Within PET-MAD-S 1.6 (machine-learned potential), Mg3ZnO4 (P3m1) (-1% uniaxial strain along [0001]) is found to have a volume of 11.8 Å³/atom.

Within PET-OMat-S (machine-learned potential), the Ca-Y-Ir compound CaYIr$_{4}$ (F$\bar{4}$3m) is found to have a volume of 18.1 Å³/atom.

Au$_{2}$GaAlO$_{4}$ (gold gallium aluminum oxide) (P$\bar{6}$m2) was studied in DFT (PBEsol), where its lowest optical phonon at the zone centre (negative if imaginary) equals 25.45 cm⁻¹, its mean lattice thermal conductivity at 300 K equals 22.88 W/(m K), its lattice thermal conductivity across the c axis at 300 K equals 24.96 W/(m K), its lattice thermal conductivity along the c axis at 300 K equals 18.71 W/(m K) and its mean lattice thermal conductivity at 300 K with a single isotope of each element equals 22.99 W/(m K).

Within r²SCAN+rVV10+SOC, the Ni-Au-Sn compound Ni$_{5}$AuSn$_{6}$ (R$\bar{3}$) (at 12 GPa) is found to have a calculated band gap of 0.00 eV.

Ti$_{3}$O (titanium oxide) (R$\bar{3}$c) was studied in DFT (PBEsol), where its density of states within about 0.2 eV of the Fermi level equals 0.560 states/eV per atom.

Na$_{2}$CsNbO$_{4}$ (sodium cesium niobium oxide) (I$\bar{4}$2m) (-2% biaxial strain in the (001) plane) was studied in DFT (r2SCAN) (remark: without LO-TO splitting), where its top optical phonon equals 816 cm-1.

Within DFT (r2SCAN), Ti$_{3}$N$_{4}$ (titanium(IV) nitride) (R$\bar{3}$m) is found to have an energy of formation of -1.49 eV/atom.

Within r²SCAN+rVV10, Na$_{2}$LaScSeS$_{3}$ (Pm) (+1% biaxial strain in the (010) plane) is found to have an energy relative to the unstrained cell of 1.395 meV/atom and a mean in-plane stress, positive in tension of 0.946 GPa.

Within DFT (PBEsol), HfTa (Fd-3m) is found to have a density of 15.52 g/cm³, a mean distance to the nearest neighbour of 2.923 Å, a lattice constant a of 6.751 Å and a mean distance from the Ta site to its 8 nearest neighbours of 2.923 Å.

Within RPA@r²SCAN, La$_{2}$MnCoSi$_{6}$ (lanthanum manganese cobalt silicide) (Amm2) is found to have an energy of mixing from LaMnSi3 and LaCoSi3 in the I4mm structure of -9.413 meV/atom.

GeSiO4 (P2/c) was studied in hybrid DFT (HSE06), where its calculated smallest direct gap equals 5.440 eV.

Within HSE06+D3(BJ), Y2HfN2 (C2/m) is found to have a calculated band gap of 0.00 eV.

La2RhNiB2N2 (P-4m2) was studied in DFT (r2SCAN), where its density of states within about 0.2 eV of the Fermi level equals 0.277 states/eV per atom.

TaGe (tantalum germanide) (P$\bar{6}$m2) was studied in DFT (r2SCAN), where its density of states within about 0.2 eV of the Fermi level equals 0.409 states/eV per atom, its mean Fermi velocity equals 6.663 10⁵ m/s, its Drude plasma energy (mean over directions) equals 5.783 eV, its Drude plasma energy (in the basal plane) equals 5.738 eV, its Drude plasma energy (along c) equals 5.871 eV and its resistivity times mean free path, ρλ (mean over directions) equals 11.97 10⁻¹⁶ Ω m².

Ta6GaSb (Pm-3) was studied in PET-OMat-S (machine-learned potential), where its bulk modulus equals 181 GPa.

Nb$_{2}$Ni$_{4}$Al$_{3}$Ge$_{3}$ (niobium nickel aluminum germanide) (I4/mmm) (at 10 GPa) was studied in r²SCAN+rVV10, where its volume equals 12.6 Å³/atom.